the gas-phase dissociative electron attachment e⁻ + SiF3(O2CH) → SiF2(O2CH)⁻ (rearranged) + F
functional: B2GP-PLYP-D3(BJ)//ωB97X-D3(BJ)
remark: not checked against measurements
thermochemical threshold energy at 0 K: 4.32 eV

gas-phase dissociative electron attachment e⁻ + EtCpH → C5H5 (SMILES [C]1=CC=CC1) + C2H5⁻, parent molecule: 1-ethylcyclopentadiene
functional: PBE0-D3(BJ)//ωB97X-D3(BJ)
remark: not checked against measurements
thermochemical threshold energy at 0 K: 4.82 eV

electron-induced loss of a singly charged fluorine cation from gas-phase MoF(NH2) leaving neutral Mo(NH2) and 2 free electrons
functional: CCSD(T)//ωB97X-D3(BJ)
remark: not checked against measurements; a structure keeps a stray imaginary mode
thermochemical threshold energy at 0 K: 22.95 eV

the gas-phase dissociative electron attachment e⁻ + SiBr2I → SiBrI⁻ + Br
functional: CCSD(T)//ωB97X-D3(BJ)
remark: not checked against measurements
thermochemical threshold energy at 0 K: 0.53 eV

gas-phase ion-pair formation e⁻ + Ir(Me-amd)(cod) → Ir(Me-amd)⁻ (rearranged) + cod⁺ + e⁻, Me-amd: N,N'-dimethylacetamidinato, cod: 1,5-cyclooctadiene
functional: PBE0-D3(BJ)//ωB97X-D3(BJ)
remark: not checked against measurements; includes a large, rough spin-orbit shift
thermochemical threshold energy at 0 K: 12.66 eV

dissociative attachment process e + SiFCl2 → Cl + SiFCl⁻ in the gas phase
functional: PBE0-D3(BJ)//ωB97X-D3(BJ)
remark: not checked against measurements
thermochemical threshold energy at 0 K: 2.01 eV

the gas-phase dissociative ionization e⁻ + CHF2O → CHF2⁺ + O + 2 e⁻, parent molecule: difluoromethoxy radical
functional: B2GP-PLYP-D3(BJ)//ωB97X-D3(BJ)
remark: not checked against measurements
thermochemical threshold energy at 0 K: 12.82 eV

gas-phase dissociative electron attachment e⁻ + SnMe2(tBu) → SnMe2 + tBu⁻
functional: B2GP-PLYP-D3(BJ)//ωB97X-D3(BJ)
remark: not checked against measurements
thermochemical threshold energy at 0 K: 1.42 eV

the gas-phase ion-pair formation e⁻ + AlH(SiMe3) → Al(SiMe3)⁺ + H⁻ + e⁻
functional: CCSD(T)//ωB97X-D3(BJ)
remark: not checked against measurements
thermochemical threshold energy at 0 K: 8.21 eV

dissociative electron attachment to gas-phase CoBr(CO)3 yielding Br⁻ and Co(CO)3
functional: PBE0-D3(BJ)//ωB97X-D3(BJ)
remark: not checked against measurements; a ground state's spin is unsure
thermochemical threshold energy at 0 K: -0.29 eV

gas-phase dissociative ionization e⁻ + SiMe2Br → SiMeBr⁺ + CH3 + 2 e⁻
functional: r2SCAN-D4//ωB97X-D3(BJ)
remark: not checked against measurements
thermochemical threshold energy at 0 K: 10.69 eV

the gas-phase dissociative ionization e⁻ + MoCl2(PMe3) → MoCl2⁺ + PMe3 + 2 e⁻
functional: ωB97M-V//ωB97X-D3(BJ)
remark: not checked against measurements
thermochemical threshold energy at 0 K: 10.47 eV

gas-phase dissociative ionization e⁻ + nPr → C2H4⁺ + CH3 + 2 e⁻, parent molecule: propyl radical
functional: PBE0-D3(BJ)//ωB97X-D3(BJ)
remark: not checked against measurements
thermochemical threshold energy at 0 K: 11.39 eV

electron-induced loss of a singly charged iodine cation from gas-phase ICN leaving neutral CN and 2 free electrons, parent molecule: cyanogen iodide
functional: CCSD(T)//ωB97X-D3(BJ)
thermochemical threshold energy at 0 K: 13.51 eV

gas-phase dissociative ionization e⁻ + InH(OMe) → InH + OCH3⁺ (rearranged) + 2 e⁻
functional: CCSD(T)//ωB97X-D3(BJ)
remark: not checked against measurements
thermochemical threshold energy at 0 K: 8.96 eV

gas-phase dissociative ionization e⁻ + Rh(hfac)(C2H4) → Rh(C2H4)⁺ + hfac + 2 e⁻, hfac: hexafluoroacetylacetonato
functional: B2GP-PLYP-D3(BJ)//ωB97X-D3(BJ)
remark: not checked against measurements
thermochemical threshold energy at 0 K: 11.12 eV